Calculations on an O atom (bonded to 3 Ga; 3.48 Å from the defect) at an O vacancy holding one H (charge +1; as H on metal; the missing O was bonded to 3 Ga; nearest metals Ga at 1.7 Å, Ga at 1.9 Å, Ga at 2.5 Å, Ga at 3.1 Å and Ga at 3.5 Å) in amorphous Ga2O3 with DFT (r2SCAN) (remark: such values missed their lab check; a learned potential made the glass) yield a C_Q (e²qQ/h) of ¹⁷O of 5.86 MHz and a ηQ of 0.33.

Calculations on the reaction O-[C4H12NSi]* + Hf(MeCp)2Me(OMe) → O-Hf(MeCp)2(OMe)* + [C4H12NSi]Me (Hf(MeCp)2Me(OMe) = methoxo(methyl)bis(methylcyclopentadienyl)hafnium) at a full inhibitor layer of bis(dimethylamino)dimethylsilane (bound by SiMe2(NMe2)2 + H* → SiC4H12N* + C2H7N; 2.1 per nm²) on a-SiO2 with a surface OH coverage of 4.1 per nm² (1.45 nm² cell) with r²SCAN+rVV10 (remark: an unconfirmed saddle; one patch of a glass that a learned potential made; the slab has a lower form) yield a Bader net atomic charge of the reacting O at the saddle point of -1.68 e, a Bader net atomic charge of the reacting Si at the saddle point of 3.01 e, a Bader net atomic charge of the reacting Hf at the saddle point of 2.28 e and a Bader net atomic charge of the reacting C at the saddle point of -0.67 e.

Calculations on a C atom (bonded to 3 H and N; C-N 1.45 Å; one of 2 alike) of intact adsorbed SiMe2(NMe2)2 on Ru(0001) surface with a 1/4 ML p(2×2) oxygen adlayer in hcp hollow sites (coverage 0.99 per nm²) with r²SCAN on r²SCAN+rVV10 geometries (remark: the hole is probably overscreened in this small cell) yield a final-state partial charge on C from Bader analysis, including the charge of the core hole of -0.74 e and an increase in the adsorbate's Bader electron population with the core hole (an overestimate of the charge transfer) of 0.40.

With RPBE//rev-vdW-DF2, we obtain for Ti(CH3CH(CH3)O) adsorbed on Si/Ti-terminated C54-TiSi2(131) (axes a < b < c) (remark: the same calculation in rev-vdW-DF2 missed its lab check) a formation energy referenced to solid Ti and gas-phase CH4, H2O and H2 of 1.06 eV.